ordered ZnTe0.5Se0.5 (Cm), +2.4% biaxial strain in the (001) plane, other dimensions held by GGA-PBEsol (remark: doubtful) → strain energy 7.924 meV per atom
Hg5S3SeTe (Imm2) by r²SCAN → ΔHf -0.21 eV per atom
Mg2AgSb (Fm-3m) by GGA-PBEsol → volume per atom 20.9 Å^3/atom
Sc2RuNi (P4/mmm) by AM05 → ΔHf -0.53 eV per atom